Computed values

- β-Si₃N₄(0001) surface with 6.0 OH groups and 6.0 NH groups per nm², etch step (*N)2(*NH)Si(OH) + HCl(g) → (*N)(*NH)SiCl(OH) + *NH (HCl breaking the Si-N back bond (to *N)), simulation box with 1.50 nm² in-plane area: transition-state theory on HSE06-D3(BJ)//r2SCAN+rVV10 with a CCSD(T) cluster correction (remark: r2SCAN+rVV10 missed its lab check on barriers; the surface is metastable, as it has a lower form) log10 of the rate of passage through the TS in s⁻¹ per free site from the gas-phase reactant at 1 Torr and 25 °C -45.7, log10 of the rate of passage through the TS in s⁻¹ per free site from the gas-phase reactant at 1 Torr and 250 °C -25.1, log10 of the rate of passage through the TS in s⁻¹ per free site from the gas-phase reactant at 1 Torr and 600 °C -14.0, log10(k/s⁻¹) for barrier crossing from the adsorbed state at 25 °C -40.8, log10(k/s⁻¹) for barrier crossing from the adsorbed state at 250 °C -18.1, log10(k/s⁻¹) for barrier crossing from the adsorbed state at 600 °C -6.0
- otherwise H-covered Si(001)-2×1, reaction Ge2H6(g) → GeH3* + GeH3* (dissociative adsorption; GeH3 goes to the Si atom and GeH3 to the C atom) at the two atoms of one dimer (bare Si and bare C), 2.36 nm² cell: transition-state theory on RPBE//r2SCAN+rVV10 (remark: r2SCAN+rVV10 missed its lab check on barriers) log rate (base 10, s⁻¹ per free site) with the gas at 1 Torr as the initial state, at 400 °C -5.6, log rate (base 10, s⁻¹ per free site) with the gas at 1 Torr as the initial state, at 600 °C -3.9, log rate (base 10, s⁻¹ per free site) with the gas at 1 Torr as the initial state, at 800 °C -2.8, log rate (base 10, s⁻¹ per free site) with the gas at 1 Torr as the initial state, at 1000 °C -1.9
- H/Si(110) surface, H-covered everywhere but the reaction site, reaction SiH3Cl(g) → SiH3* + Cl* (dissociative adsorption) at two top atoms that surface each other across a trough (bare Si and bare Si), slab model with a 1.25 nm² lateral cell: transition-state theory on RPBE//r2SCAN+rVV10 (remark: r2SCAN+rVV10 missed its lab check on barriers) log rate (base 10, s⁻¹ per free site) with the gas at 1 Torr as the initial state, at 400 °C -3.3, log rate (base 10, s⁻¹ per free site) with the gas at 1 Torr as the initial state, at 600 °C -1.8, log rate (base 10, s⁻¹ per free site) with the gas at 1 Torr as the initial state, at 800 °C -0.9, log rate (base 10, s⁻¹ per free site) with the gas at 1 Torr as the initial state, at 1000 °C -0.2
- H-terminated Si₀.₅Ge₀.₅(100)-(2×1) with one H per dimer atom, reaction Si-H* + SiH2Cl2 → Si-SiH2Cl* + HCl (ligand exchange on a hydrogen-ended surface), slab model with a 1.22 nm² lateral cell: transition-state theory on RPBE//r2SCAN+rVV10 (remark: not checked against measurements; one random arrangement of the alloy) log rate (base 10, s⁻¹ per free site) with the gas at 1 Torr as the initial state, at 100 °C -29.2, log rate (base 10, s⁻¹ per free site) with the gas at 1 Torr as the initial state, at 200 °C -22.6, log rate (base 10, s⁻¹ per free site) with the gas at 1 Torr as the initial state, at 300 °C -18.3, log rate (base 10, s⁻¹ per free site) with the gas at 1 Torr as the initial state, at 400 °C -15.2